Calculated properties

Q: What does LAK give for the barium bismuth sulfide BaBiS$_{3}$ in Pm$\bar{3}$m?
A: The calculated band-gap energy is 0.00 eV.